At the DFT-PBE level, NbO4Ti [Pca21] (-2.4% equibiaxial strain in (100)) shows a net spin moment of 0.1 μB/atom.